Simulation summary

## Ru3Sc4Ge (R-3m, No. 166)
DFT-r2SCAN results
interband ε2 (0.5 eV): 64
interband ε2 (0.75 eV): 52
interband ε2 (1 eV): 44
interband ε2 (1.25 eV): 29
interband ε2 (1.5 eV): 22
interband ε2 (2 eV): 14

## Cu2Pt2Pd (Cmmm, No. 65)
DFT-r2SCAN results
interband ε2 (3 eV): 11
interband ε2 (5 eV): 5.1

## CaPdAl (Imma)
DFT-r2SCAN results
interband ε2 (0.5 eV): 71
interband ε2 (0.75 eV): 56
interband ε2 (1 eV): 27
interband ε2 (1.25 eV): 19
interband ε2 (1.5 eV): 15
interband ε2 (2 eV): 12

## CaY2Au2 (P4/mbm)
DFT-r2SCAN results
interband ε2 (3 eV): 4.0
interband ε2 (5 eV): 6.3

## Nb2RhTe4 (C2/m)
DFT-r2SCAN results
interband ε2 (0.5 eV): 41
interband ε2 (0.75 eV): 24
interband ε2 (1 eV): 20
interband ε2 (1.25 eV): 20
interband ε2 (1.5 eV): 16
interband ε2 (2 eV): 15

## Sn3CuPt4Ba2 (P-4m2, No. 115)
DFT-r2SCAN results
interband ε2 (3 eV): 8.2
interband ε2 (5 eV): 6.0

## Al7Ga4Y3 (C2/m, No. 12)
DFT-r2SCAN results
interband ε2 (0.5 eV): 95
interband ε2 (0.75 eV): 71
interband ε2 (1 eV): 56
interband ε2 (1.25 eV): 48
interband ε2 (1.5 eV): 40
interband ε2 (2 eV): 32

## Pt2PdSr (R-3m, No. 166)
DFT-r2SCAN results
interband ε2 (0.5 eV): 67
interband ε2 (0.75 eV): 37
interband ε2 (1 eV): 43
interband ε2 (1.25 eV): 26
interband ε2 (1.5 eV): 26
interband ε2 (2 eV): 23